First-principles data

LAK on r2SCAN geometries run on amorphous InGaZnO4 with a low mass density of 5.53 g cm⁻³, O atom (neighbours Ga at 1.86 Å (which has 4 O), In at 2.10 Å (5 O), In at 2.10 Å (4 O); 2.46 Å from the defect) at interstitial H (charge 0; as H on metal; nearest metals Zn at 1.8 Å, In at 2.2 Å, In at 3.0 Å, Zn at 3.1 Å and Zn at 3.3 Å) (remark: a learned potential made the glass; the structure isn't a minimum in HSE06; this form is never the stable one in HSE06) finished: one-third of the trace of the ¹⁷O hyperfine tensor = -23.0 MHz, principal value of A(¹⁷O) with the smallest magnitude = -14.1 MHz, principal ¹⁷O hyperfine coupling constant of intermediate magnitude = -14.3 MHz, oxygen-17 principal hyperfine parameter A of largest magnitude = -40.5 MHz
LAK on r2SCAN geometries run on In-Ga-Zn oxide (amorphous, 4:2:3 metal atomic ratio), O atom (neighbours Zn at 2.16 Å (which has 5 O), In at 2.18 Å (5 O), In at 2.20 Å (5 O), In at 2.26 Å (5 O); 2.82 Å from the defect) at an O vacancy (charge +1; the missing O was bonded to 4 In; nearest metals In at 2.2 Å, In at 2.3 Å, In at 2.4 Å, In at 2.5 Å and In at 3.2 Å) (remark: not checked against measurements; a learned potential made the glass; it may ionize in a larger cell; this form is never the stable one in HSE06) finished: one-third of the trace of the ¹⁷O hyperfine tensor = -78.0 MHz, principal value of A(¹⁷O) with the smallest magnitude = -71.0 MHz, principal ¹⁷O hyperfine coupling constant of intermediate magnitude = -71.0 MHz, oxygen-17 principal hyperfine parameter A of largest magnitude = -91.0 MHz
r2SCAN run on amorphous gallium zinc oxide with an atomic Ga:Zn ratio of 1:1, O atom (neighbours Ga at 1.84 Å (which has 3 O), Ga at 1.87 Å (4 O), Zn at 2.09 Å (5 O); 2.57 Å from the defect) at an O vacancy (charge +1; the missing O was bonded to 2 Ga and 2 Zn; nearest metals Zn at 1.9 Å, Ga at 2.0 Å, Ga at 2.5 Å, Zn at 2.6 Å and Zn at 3.1 Å) (remark: not checked against measurements; a learned potential made the glass; this form is never the stable one in HSE06) finished: one-third of the trace of the ¹⁷O hyperfine tensor = -58.5 MHz, principal value of A(¹⁷O) with the smallest magnitude = -50.4 MHz, principal ¹⁷O hyperfine coupling constant of intermediate magnitude = -50.9 MHz, oxygen-17 principal hyperfine parameter A of largest magnitude = -74.2 MHz
r2SCAN run on In-Ga-Zn oxide (amorphous, 5:1:6 metal atomic ratio), O atom (neighbours Ga at 1.96 Å (which has 4 O), Zn at 2.00 Å (4 O), In at 2.23 Å (6 O); H at 1.94 Å; 1.94 Å from the defect) with the most spin in its sphere at interstitial H (charge 0; as H on metal; nearest metals Ga at 1.8 Å, Zn at 2.6 Å, Zn at 2.7 Å, Ga at 2.7 Å and In at 3.1 Å) (remark: a learned potential made the glass; this form is never the stable one in HSE06) finished: one-third of the trace of the ¹⁷O hyperfine tensor = -86.0 MHz, principal value of A(¹⁷O) with the smallest magnitude = -28.0 MHz, principal ¹⁷O hyperfine coupling constant of intermediate magnitude = -30.0 MHz, oxygen-17 principal hyperfine parameter A of largest magnitude = -198 MHz
r2SCAN run on amorphous indium zinc oxide with an atomic In:Zn ratio of 5:1, O atom (neighbours Zn at 1.96 Å (which has 4 O), In at 2.14 Å (5 O), In at 2.20 Å (5 O), In at 2.30 Å (4 O); 4.06 Å from the defect) at an O vacancy (charge +1; the missing O was bonded to 3 In; nearest metals In at 2.3 Å, In at 2.4 Å, In at 2.8 Å, In at 3.0 Å and In at 3.2 Å) (remark: not checked against measurements; a learned potential made the glass; it may ionize in a larger cell; this form is never the stable one in HSE06) finished: one-third of the trace of the ¹⁷O hyperfine tensor = -60.7 MHz, principal value of A(¹⁷O) with the smallest magnitude = -53.4 MHz, principal ¹⁷O hyperfine coupling constant of intermediate magnitude = -53.7 MHz, oxygen-17 principal hyperfine parameter A of largest magnitude = -75.1 MHz
LAK on r2SCAN geometries run on amorphous gallium zinc oxide with an atomic Ga:Zn ratio of 5:1, O atom (neighbours Ga at 1.87 Å (which has 4 O), Ga at 1.94 Å (4 O), Zn at 2.06 Å (4 O), Ga at 2.26 Å (5 O); 2.4 Å from the defect) at an O vacancy (charge +1; the missing O was bonded to 3 Ga; nearest metals Ga at 1.9 Å, Ga at 2.1 Å, Ga at 2.4 Å, Ga at 2.4 Å and Ga at 3.2 Å) (remark: not checked against measurements; a learned potential made the glass; this form is never the stable one in HSE06) finished: one-third of the trace of the ¹⁷O hyperfine tensor = -53.8 MHz, principal value of A(¹⁷O) with the smallest magnitude = -39.4 MHz, principal ¹⁷O hyperfine coupling constant of intermediate magnitude = -39.7 MHz, oxygen-17 principal hyperfine parameter A of largest magnitude = -82.4 MHz
HSE06 on r2SCAN geometries run on In-Ga-Zn oxide (amorphous, 1:1:4 metal atomic ratio), O atom (neighbours Zn at 1.90 Å (which has 3 O), Zn at 1.95 Å (4 O), In at 2.14 Å (6 O); 2.79 Å from the defect) at an O vacancy (charge +1; the missing O was bonded to 1 In and 3 Zn; nearest metals Zn at 1.7 Å, Zn at 1.7 Å, Zn at 1.9 Å, In at 2.4 Å and Ga at 3.6 Å) (remark: not checked against measurements; a learned potential made the glass; this form is never the stable one in HSE06) finished: one-third of the trace of the ¹⁷O hyperfine tensor = -66.9 MHz, principal value of A(¹⁷O) with the smallest magnitude = -52.3 MHz, principal ¹⁷O hyperfine coupling constant of intermediate magnitude = -52.7 MHz, oxygen-17 principal hyperfine parameter A of largest magnitude = -95.7 MHz
r2SCAN run on In-Ga-Zn oxide (amorphous, 2:3:1 metal atomic ratio), O atom (neighbours Zn at 1.95 Å (which has 4 O), In at 2.09 Å (4 O), In at 2.14 Å (5 O), In at 2.24 Å (7 O); 3.15 Å from the defect) at an O vacancy (charge +1; the missing O was bonded to 2 In, 1 Ga and 1 Zn; nearest metals Zn at 1.6 Å, In at 1.9 Å, In at 2.4 Å, Ga at 2.6 Å and Ga at 3.7 Å) (remark: not checked against measurements; a learned potential made the glass; it may ionize in a larger cell; this form is never the stable one in HSE06) finished: one-third of the trace of the ¹⁷O hyperfine tensor = -63.4 MHz, principal value of A(¹⁷O) with the smallest magnitude = -53.5 MHz, principal ¹⁷O hyperfine coupling constant of intermediate magnitude = -53.7 MHz, oxygen-17 principal hyperfine parameter A of largest magnitude = -83.1 MHz
HSE06 on r2SCAN geometries run on amorphous indium gallium oxide with an atomic In:Ga ratio of 1:1, O atom (neighbours Ga at 1.89 Å (which has 4 O), Ga at 1.91 Å (3 O), Ga at 2.02 Å (5 O); 3.48 Å from the defect) at an O vacancy (charge +1; the missing O was bonded to 3 Ga; nearest metals Ga at 2.0 Å, Ga at 2.0 Å, Ga at 2.4 Å, In at 3.4 Å and Ga at 3.7 Å) (remark: not checked against measurements; a learned potential made the glass; it may ionize in a larger cell; this form is never the stable one in HSE06) finished: one-third of the trace of the ¹⁷O hyperfine tensor = -53.2 MHz, principal value of A(¹⁷O) with the smallest magnitude = -44.9 MHz, principal ¹⁷O hyperfine coupling constant of intermediate magnitude = -45.0 MHz, oxygen-17 principal hyperfine parameter A of largest magnitude = -69.7 MHz
HSE06 on r2SCAN geometries run on amorphous gallium zinc oxide with an atomic Ga:Zn ratio of 2:1, O atom (neighbours Ga at 1.84 Å (which has 4 O), Zn at 1.91 Å (4 O), Zn at 1.99 Å (5 O); 2.96 Å from the defect) at an O vacancy holding one H (charge 0; as H on metal; the missing O was bonded to 3 Ga; nearest metals Ga at 1.5 Å, Ga at 2.0 Å, Ga at 2.7 Å, Zn at 2.8 Å and Zn at 3.4 Å) (remark: not checked against measurements; a learned potential made the glass; this form is never the stable one in HSE06) finished: one-third of the trace of the ¹⁷O hyperfine tensor = -62.7 MHz, principal value of A(¹⁷O) with the smallest magnitude = -46.6 MHz, principal ¹⁷O hyperfine coupling constant of intermediate magnitude = -46.9 MHz, oxygen-17 principal hyperfine parameter A of largest magnitude = -94.5 MHz
LAK on r2SCAN geometries run on amorphous indium gallium oxide with an atomic In:Ga ratio of 2:1, O atom (neighbours In at 2.08 Å (which has 5 O), In at 2.16 Å (5 O), In at 2.17 Å (7 O), In at 2.38 Å (7 O); 2.75 Å from the defect) at an O vacancy (charge +1; the missing O was bonded to 4 In; nearest metals In at 1.9 Å, In at 2.1 Å, In at 2.3 Å, In at 2.5 Å and Ga at 3.4 Å) (remark: not checked against measurements; a learned potential made the glass; it may ionize in a larger cell; this form is never the stable one in HSE06) finished: one-third of the trace of the ¹⁷O hyperfine tensor = -35.5 MHz, principal value of A(¹⁷O) with the smallest magnitude = -28.8 MHz, principal ¹⁷O hyperfine coupling constant of intermediate magnitude = -29.1 MHz, oxygen-17 principal hyperfine parameter A of largest magnitude = -48.8 MHz
HSE06 on r2SCAN geometries run on amorphous indium zinc oxide with an atomic In:Zn ratio of 1:1, O atom (neighbours Zn at 1.92 Å (which has 4 O), Zn at 1.97 Å (4 O), In at 2.09 Å (5 O), Zn at 2.19 Å (5 O); 2.55 Å from the defect) at interstitial H (charge 0; as H on metal; nearest metals Zn at 1.7 Å, Zn at 1.8 Å, In at 2.4 Å, Zn at 3.2 Å and In at 3.3 Å) (remark: a learned potential made the glass; the structure isn't a minimum in HSE06; this form is never the stable one in HSE06) finished: one-third of the trace of the ¹⁷O hyperfine tensor = -16.7 MHz, principal value of A(¹⁷O) with the smallest magnitude = 10.6 MHz, principal ¹⁷O hyperfine coupling constant of intermediate magnitude = 11.3 MHz, oxygen-17 principal hyperfine parameter A of largest magnitude = -72.0 MHz
r2SCAN run on Ga2O3 in the amorphous phase, O atom (neighbours Ga at 1.88 Å (which has 5 O), Ga at 1.91 Å (4 O), Ga at 1.94 Å (5 O); 2.38 Å from the defect) at interstitial H (charge 0; as unbonded H; nearest metals Ga at 2.6 Å, Ga at 2.9 Å, Ga at 2.9 Å, Ga at 2.9 Å and Ga at 3.0 Å) (remark: a learned potential made the glass; the structure isn't a minimum in HSE06; this form is never the stable one in HSE06) finished: one-third of the trace of the ¹⁷O hyperfine tensor = -24.6 MHz, principal value of A(¹⁷O) with the smallest magnitude = -14.3 MHz, principal ¹⁷O hyperfine coupling constant of intermediate magnitude = -14.5 MHz, oxygen-17 principal hyperfine parameter A of largest magnitude = -44.9 MHz
r2SCAN run on In-Ga-Zn oxide (amorphous, 1:3:6 metal atomic ratio), O atom (neighbours Ga at 1.82 Å (which has 3 O), Zn at 1.88 Å (3 O), Zn at 1.90 Å (4 O); 2.79 Å from the defect) at an O vacancy (charge +1; the missing O was bonded to 2 Ga and 1 Zn; nearest metals Ga at 1.7 Å, Ga at 1.7 Å, Zn at 2.0 Å, Zn at 3.1 Å and Zn at 3.5 Å) (remark: not checked against measurements; a learned potential made the glass; this form is never the stable one in HSE06) finished: one-third of the trace of the ¹⁷O hyperfine tensor = -66.2 MHz, principal value of A(¹⁷O) with the smallest magnitude = -55.8 MHz, principal ¹⁷O hyperfine coupling constant of intermediate magnitude = -56.4 MHz, oxygen-17 principal hyperfine parameter A of largest magnitude = -86.6 MHz
HSE06 on r2SCAN geometries run on amorphous In-Ga-Zn oxide (In:Ga:Zn = 1:4:1), O atom (neighbours Ga at 1.83 Å (which has 4 O), Zn at 2.04 Å (4 O), In at 2.20 Å (6 O); 3.07 Å from the defect) at an O vacancy (charge +1; the missing O was bonded to 1 Ga and 2 Zn; nearest metals Ga at 1.8 Å, Zn at 2.0 Å, Zn at 2.3 Å, Ga at 3.2 Å and Ga at 3.5 Å) (remark: not checked against measurements; a learned potential made the glass; this form is never the stable one in HSE06) finished: one-third of the trace of the ¹⁷O hyperfine tensor = -26.8 MHz, principal value of A(¹⁷O) with the smallest magnitude = -21.0 MHz, principal ¹⁷O hyperfine coupling constant of intermediate magnitude = -21.2 MHz, oxygen-17 principal hyperfine parameter A of largest magnitude = -38.4 MHz
HSE06 on r2SCAN geometries run on In-Ga-Zn oxide (amorphous, 2:1:1 metal atomic ratio), O atom (neighbours Zn at 1.86 Å (which has 3 O), In at 2.21 Å (6 O), In at 2.22 Å (5 O), In at 2.29 Å (5 O); 2.74 Å from the defect) at an O vacancy (charge +1; the missing O was bonded to 3 In and 1 Zn; nearest metals In at 2.0 Å, Zn at 2.1 Å, In at 2.3 Å, In at 2.3 Å and In at 3.7 Å) (remark: not checked against measurements; a learned potential made the glass; it may ionize in a larger cell; this form is never the stable one in HSE06) finished: one-third of the trace of the ¹⁷O hyperfine tensor = -83.0 MHz, principal value of A(¹⁷O) with the smallest magnitude = -73.0 MHz, principal ¹⁷O hyperfine coupling constant of intermediate magnitude = -73.0 MHz, oxygen-17 principal hyperfine parameter A of largest magnitude = -103 MHz